Computed values

amorphous SiO2 with 4.1 OH per nm², reaction OH* + EtSH → SEt* + H2O (EtSH = ethanethiol), 1.45 nm² cell, gas at 10 Pa
functional: transition-state theory on optB88-vdW//r²SCAN+rVV10
remark: r2SCAN+rVV10 missed its lab check on sticking probabilities; one patch of a glass that a learned potential made; the slab has a lower form
lg(r_net / s⁻¹) per site, competing pathways excluded, T = 150 °C: -11.4
lg(r_net / s⁻¹) per site, competing pathways excluded, T = 250 °C: -9.3
lg(r_net / s⁻¹) per site, competing pathways excluded, T = 350 °C: -7.9
lg(r_net / s⁻¹) per site, competing pathways excluded, T = 450 °C: -6.8

clean (111) facet of Cu, reaction Hf(NMe2)4 → Hf(NMe2)3* + NMe2* (Hf(NMe2)4 = tetrakis(dimethylamido)hafnium) at a full inhibitor layer of butylamine (bound by BuNH2 → C4H10N* + ½ H2; 6.1 per nm²), less one molecule per cell,, cell footprint 1.48 nm², gas pressure set to 10 Pa
functional: transition-state theory on rev-vdW-DF2//r²SCAN+rVV10
remark: not checked against measurements; a surface atom is drawn up, over an unknown barrier; from a constrained structure, not a true saddle; the final products' energy is unknown; the inhibitors move aside, over an unknown barrier; with estimated vibrations
lg(r_net / s⁻¹) per site, competing pathways excluded, T = 150 °C: -46.2
lg(r_net / s⁻¹) per site, competing pathways excluded, T = 250 °C: -38.5
lg(r_net / s⁻¹) per site, competing pathways excluded, T = 350 °C: -33.1

clean (110) facet of W, reaction MoCl5 → MoCl4* + Cl* at a full inhibitor layer of trimethylamine (bound by NMe3 → C3H8N* + ½ H2; 3.4 per nm²), less one molecule per cell,, cell footprint 1.48 nm², gas pressure set to 10 Pa
functional: transition-state theory on optB88-vdW//r²SCAN+rVV10
remark: not checked against measurements; an unconfirmed saddle; other bonds change too; with estimated vibrations
lg(r_net / s⁻¹) per site, competing pathways excluded, T = 250 °C: 4.1
lg(r_net / s⁻¹) per site, competing pathways excluded, T = 400 °C: 4.1
lg(r_net / s⁻¹) per site, competing pathways excluded, T = 550 °C: 4.0

clean (0001) facet of Ru, reaction Hf(NMe2)4 → Hf(NMe2)3* + NMe2* (Hf(NMe2)4 = tetrakis(dimethylamido)hafnium) at a full inhibitor layer of ethanethiol (bound by EtSH → C2H5S* + ½ H2; 6.3 per nm²), cell footprint 1.57 nm², gas pressure set to 10 Pa
functional: transition-state theory on optB88-vdW//r²SCAN+rVV10
remark: not checked against measurements; a structure isn't fully relaxed; from a constrained structure, not a true saddle; the final products' energy is unknown; with estimated vibrations
lg(r_net / s⁻¹) per site, competing pathways excluded, T = 150 °C: -53.5
lg(r_net / s⁻¹) per site, competing pathways excluded, T = 250 °C: -44.6
lg(r_net / s⁻¹) per site, competing pathways excluded, T = 350 °C: -38.5

clean (0001) facet of Co, reaction Ru(tmm)(CO)3 → C7H5O3Ru* + H* (by C-H scission; Ru(tmm)(CO)3 = tricarbonyl(trimethylenemethane)ruthenium) at a full inhibitor layer of (dimethylamino)trimethylsilane (bound by SiMe3(NMe2) → SiC5H14N* + ½ H2; 2.0 per nm²), cell footprint 1.47 nm², gas pressure set to 10 Pa
functional: transition-state theory on r²SCAN+rVV10
remark: not checked against measurements; from a constrained structure, not a true saddle; the inhibitors move aside, over an unknown barrier; the top may be a constrained point on the way into the layer; with estimated vibrations
lg(r_net / s⁻¹) per site, competing pathways excluded, T = 150 °C: -1.7
lg(r_net / s⁻¹) per site, competing pathways excluded, T = 250 °C: -1.7
lg(r_net / s⁻¹) per site, competing pathways excluded, T = 350 °C: -1.7

bare Mo(110), reaction Ru(EtCp)2 → C14H17Ru* + H* (by C-H scission; Ru(EtCp)2 = bis(ethylcyclopentadienyl)ruthenium) at a full inhibitor layer of butanethiol (bound by BuSH → C4H9S* + ½ H2; 5.9 per nm²), less one molecule per cell,, 1.54 nm² cell, gas at 10 Pa
functional: transition-state theory on r²SCAN+rVV10
remark: not checked against measurements; an unconfirmed saddle; assumes that the H is carried off; the inhibitors move aside, over an unknown barrier; with estimated vibrations
lg(r_net / s⁻¹) per site, competing pathways excluded, T = 150 °C: -12.0
lg(r_net / s⁻¹) per site, competing pathways excluded, T = 250 °C: -10.0
lg(r_net / s⁻¹) per site, competing pathways excluded, T = 350 °C: -8.6

NH2/NH-terminated amorphous Si3N4 (4.3 NH2/nm², 4.3 NH/nm²), reaction [C6H4N3]* + MoO2Cl2 → Cl* + [C6H4N3]MoO2Cl at a full inhibitor layer of benzotriazole (bound by benzotriazole + NH2* → C6H4N3* + NH3; 3.4 per nm²), less one molecule per cell,, cell footprint 1.16 nm², gas pressure set to 10 Pa
functional: transition-state theory on optB88-vdW//r²SCAN+rVV10
remark: not checked against measurements; from a constrained structure, not a true saddle; its edge-sharing tetrahedra may be unusually reactive; one patch of a glass that a learned potential made; the slab has a lower form; with estimated vibrations
lg(r_net / s⁻¹) per site, competing pathways excluded, T = 250 °C: -0.9
lg(r_net / s⁻¹) per site, competing pathways excluded, T = 400 °C: -0.4
lg(r_net / s⁻¹) per site, competing pathways excluded, T = 550 °C: -0.3

hydroxylated m-ZrO2(-111), bridging OH coverage 4.5 nm⁻², reaction O-H* + HfCl4 → O-HfCl3* + HCl at a full inhibitor layer of bis(dimethylamino)dimethylsilane (bound by SiMe2(NMe2)2 + H* → SiC4H12N* + C2H7N; 2.3 per nm²), cell footprint 1.33 nm², gas pressure set to 10 Pa
functional: transition-state theory on rev-vdW-DF2//r²SCAN+rVV10
remark: not checked against measurements; a higher saddle may lie on the way; from a constrained structure, not a true saddle; other bonds change too; the reference layer relaxed to a lower form; the true top may be higher; with estimated vibrations
lg(r_net / s⁻¹) per site, competing pathways excluded, T = 150 °C: -31.2
lg(r_net / s⁻¹) per site, competing pathways excluded, T = 250 °C: -25.3
lg(r_net / s⁻¹) per site, competing pathways excluded, T = 350 °C: -21.3

non-crystalline HfO2 with 6.7 surface OH groups per square nanometer, reaction [C4H9O3P]H* + Hf(NMe2)4 → [C4H9O3P]Hf(NMe2)3* + HNMe2 (Hf(NMe2)4 = tetrakis(dimethylamido)hafnium) at a full inhibitor layer of butylphosphonic acid (bound by BuPO3H2 + OH* → PC4H10O3* + H2O; 3.3 per nm²), less one molecule per cell,, cell footprint 1.19 nm², gas pressure set to 10 Pa
functional: transition-state theory on rev-vdW-DF2//r²SCAN+rVV10
remark: not checked against measurements; from a constrained structure, not a true saddle; one patch of a glass that a learned potential made; the top may be a constrained point on the way into the layer; the true top may be higher; with estimated vibrations
lg(r_net / s⁻¹) per site, competing pathways excluded, T = 150 °C: -3.2
lg(r_net / s⁻¹) per site, competing pathways excluded, T = 250 °C: -3.8
lg(r_net / s⁻¹) per site, competing pathways excluded, T = 350 °C: -4.3

non-crystalline TiO2 with 4.1 surface OH groups per square nanometer, reaction O-H* + Hf(NMe2)4 → O-Hf(NMe2)3* + HNMe2 (Hf(NMe2)4 = tetrakis(dimethylamido)hafnium) at a full inhibitor layer of bis(dimethylamino)dimethylsilane (bound by SiMe2(NMe2)2 + H* → SiC4H12N* + C2H7N; 2.0 per nm²), less one molecule per cell,, cell footprint 1.46 nm², gas pressure set to 10 Pa
functional: transition-state theory on HSE06-D3(BJ)//r²SCAN+rVV10
remark: not checked against measurements; an unconfirmed saddle; one patch of a glass that a learned potential made; with estimated vibrations
lg(r_net / s⁻¹) per site, competing pathways excluded, T = 150 °C: 3.5
lg(r_net / s⁻¹) per site, competing pathways excluded, T = 250 °C: 4.0
lg(r_net / s⁻¹) per site, competing pathways excluded, T = 350 °C: 3.2

non-crystalline Al2O3 with 7.2 surface OH groups per square nanometer, reaction O-H* + Ru(tmm)(CO)3 → O-Ru(CO)3(tmm·H)* (Ru(tmm)(CO)3 = tricarbonyl(trimethylenemethane)ruthenium) at a full inhibitor layer of bis(dimethylamino)dimethylsilane (bound by SiMe2(NMe2)2 + H* → SiC4H12N* + C2H7N; 1.8 per nm²), cell footprint 1.11 nm², gas pressure set to 10 Pa
functional: transition-state theory on rev-vdW-DF2//r²SCAN+rVV10
remark: not checked against measurements; an unconfirmed saddle; one patch of a glass that a learned potential made; the product can fall back, so it assumes a further step that takes 1 s; the slab has a lower form; with estimated vibrations
lg(r_net / s⁻¹) per site, competing pathways excluded, T = 150 °C: -26.0
lg(r_net / s⁻¹) per site, competing pathways excluded, T = 250 °C: -23.7
lg(r_net / s⁻¹) per site, competing pathways excluded, T = 350 °C: -22.2

bare TiN(100), reaction [C5H7O2]* + Ru(EtCp)(dmpd) → dmpd* + [C5H7O2]Ru(EtCp)* (Ru(EtCp)(dmpd) = (2,4-dimethylpentadienyl)(ethylcyclopentadienyl)ruthenium) at a full inhibitor layer of acetylacetone (enol) (bound by Hacac → C5H7O2* + ½ H2; 3.4 per nm²), less one molecule per cell,, 1.78 nm² cell, gas at 10 Pa
functional: transition-state theory on optB88-vdW//r²SCAN+rVV10
remark: not checked against measurements; a structure isn't fully relaxed; from a constrained structure, not a true saddle; its electronic state is in doubt; the final products' energy is unknown; with estimated vibrations
lg(r_net / s⁻¹) per site, competing pathways excluded, T = 150 °C: -55.6
lg(r_net / s⁻¹) per site, competing pathways excluded, T = 250 °C: -45.2
lg(r_net / s⁻¹) per site, competing pathways excluded, T = 350 °C: -38.2

bare C54-TiSi2(001), reaction Hf(NMe2)4 → Hf(NMe2)3* + NMe2* (Hf(NMe2)4 = tetrakis(dimethylamido)hafnium) at a full inhibitor layer of acetic acid (bound by AcOH → C2H3O2* + H*; 3.2 per nm²), less one molecule per cell,, 1.57 nm² cell, gas at 10 Pa
functional: transition-state theory on rev-vdW-DF2//r²SCAN+rVV10
remark: not checked against measurements; no saddle was found; other bonds change too; the product can fall back, so it assumes a further step that takes 1 s; the products lie above the transition state; the slab has a lower form; with estimated vibrations
lg(r_net / s⁻¹) per site, competing pathways excluded, T = 150 °C: -22.9
lg(r_net / s⁻¹) per site, competing pathways excluded, T = 250 °C: -22.2
lg(r_net / s⁻¹) per site, competing pathways excluded, T = 350 °C: -21.6